Calculated properties

(0001)-oriented rhombohedral LiBeN surface (space group R3̄m)
functional: DFT-r2SCAN
E_vac − E_VBM: 2.13 eV

LiCuO2 (space group Cmme), (110) surface
functional: r²SCAN+rVV10
E_vac − E_VBM: 6.09 eV

NaIn2Cl3 (space group Cmmm), (111) surface
functional: r²SCAN+rVV10
E_vac − E_VBM: 4.50 eV

HgV2O6 (space group C2/m), (201) surface
functional: r²SCAN+rVV10
E_vac − E_VBM: 7.83 eV